Simulation summary

G0W0@r²SCAN (with r²SCAN's spin-orbit coupling added) gives NaBi3O4Br2 [Amm2] a calculated G0W0+SOC direct band gap of 3.75 eV and a calculated offset of the smallest direct gap above the band gap in G0W0 with SOC of 0.47 eV.